[MACE-MPA-0 (machine-learned potential)] RuFe₂Ni(110) surface (space group P4/mmm), 6.3 Å thin film: surface energy per unit area = 2.03 J/m2
[DFT (r2SCAN)] ReFe₃(10-11) surface (space group P6₃/mmc), 8.8 Å thin film (remark: doubtful): surface energy per unit area = 3.76 J/m2
[DFT (PBE)] epsilon-FeSi(001) surface, 4.5 Å thin film (remark: doubtful): surface energy per unit area = 2.04 J/m2
[DFT (PBE)] ordered GaP₀.₈As₀.₂(100) surface (space group Imm2), 7.9 Å thin film: surface energy per unit area = 0.70 J/m2
[MACE-MPA-0 (machine-learned potential)] B20 CoSi(001) surface (space group P2₁3), 8.9 Å thin film: surface energy per unit area = 1.99 J/m2
[DFT (PBEsol)] TiNbCN(010) surface (space group C2/m), 7.7 Å thin film: surface energy per unit area = 3.21 J/m2
[DFT (PBEsol)] ordered InP₀.₄As₀.₆(11-20) surface (space group R3m), 4.2 Å thin film: surface energy per unit area = 0.49 J/m2
[PW91] SnGe (space group C2/m), (100) surface, 16.1 Å film (remark: doubtful: it includes the strain energy of another functional's geometry): surface energy per unit area = 0.36 J/m2
[SevenNet-0 (machine-learned potential)] CoNiGeSi(010) surface (space group Pmn2₁), 5.3 Å thin film: surface energy per unit area = 1.56 J/m2
[DFT (r2SCAN)] TiMoSi₄(110) surface (space group F222), 8.2 Å thin film (remark: doubtful: it includes the strain energy of another functional's geometry): surface energy per unit area = 2.43 J/m2
[DFT (r2SCAN)] ZrO2 (space group Pca21), (100) surface, 10.4 Å film (remark: doubtful: it includes the strain energy of another functional's geometry): surface energy per unit area = 1.45 J/m2; vs expt.: ZrO2 (phase not stated): mean surface energy = 0.6 J/m²
[PET-OMAD-S (machine-learned potential)] AgCuIn4 (space group I422), (100) surface, 13.7 Å film: surface energy per unit area = 0.68 J/m2
[MACE-MPA-0 (machine-learned potential)] FeNiB (space group Ima2), (010) surface, 10.0 Å film: surface energy per unit area = 3.05 J/m2
[DFT (PBE)] TiNbC₂(11-20) surface (space group R-3m), 4.6 Å thin film (remark: doubtful: it includes the strain energy of another functional's geometry): surface energy per unit area = 3.45 J/m2
[SCAN] SnSi₂(110) surface (space group I4/mmm), 7.1 Å thin film (remark: doubtful: it includes the strain energy of another functional's geometry): surface energy per unit area = 0.61 J/m2
[PET-MAD-S 1.6 (machine-learned potential)] WIrO₄(010) surface (space group Cmmm), 13.5 Å thin film: surface energy per unit area = 0.97 J/m2
[DFT (PBEsol)] Ni2GeSi (space group P21/m), (010) surface, 6.7 Å film: surface energy per unit area = 1.89 J/m2
[PET-MAD-S 1.6 (machine-learned potential)] MgAl2 (space group P-3m1), (10-11) surface, 5.1 Å film: surface energy per unit area = 0.72 J/m2
[DFT (LDA)] rock salt ZrN(001) surface, 9.2 Å thin film (remark: doubtful: it includes the strain energy of another functional's geometry): surface energy per unit area = 1.95 J/m2
[PBEsol+D3(BJ)] AgCu₄Al₅(010) surface (space group Cm), 6.1 Å thin film (remark: doubtful: it includes the strain energy of another functional's geometry): surface energy per unit area = 1.97 J/m2
[DFT (PBE)] TaTiRu₂(110) surface (space group P4/mmm), 4.3 Å thin film (remark: doubtful: it includes the strain energy of another functional's geometry): surface energy per unit area = 2.21 J/m2
[DFT (PBE)] ordered W₀.₅Mo₀.₅Si₂(110) surface (space group Cmme), 3.9 Å thin film: surface energy per unit area = 2.44 J/m2
[DFT (PBE)] TiNiSi₄(11-20) surface (space group R-3m), 7.3 Å thin film (remark: doubtful: it includes the strain energy of another functional's geometry): surface energy per unit area = 1.41 J/m2
[DFT (PBEsol)] ordered Cd₀.₅Hg₀.₅S₀.₅Se₀.₅(11-20) surface (space group P3m1), 6.5 Å thin film (remark: doubtful: it includes the strain energy of another functional's geometry): surface energy per unit area = 0.27 J/m2